low-density amorphous InGaZnO₄ (5.24 g/cm³), Ga atom (neighbours O at 1.81, 1.82, 1.88 and 1.90 Å; nearest metal Zn at 3.01 Å; 2.41 Å from the defect) at interstitial H (charge +1; as a hydroxyl; nearest metals Ga at 2.4 Å, Zn at 2.7 Å, Zn at 2.9 Å, Zn at 2.9 Å and Ga at 3.1 Å) by r²SCAN (remark: such values missed their lab check; a learned potential made the glass) => ⁷¹Ga quadrupolar coupling constant C_Q -10.8 MHz, quadrupolar asymmetry parameter ηQ 0.47